Q: What does HSE06 give for ScSb3Se6 (space group R-3m) (R3m order with 0% unlike pairs) (remark: doubtful: it includes the strain energy of another functional's geometry)?
A: The total energy with respect to the R3m configuration with 17% unlike-atom pairs is 2.748 meV per atom.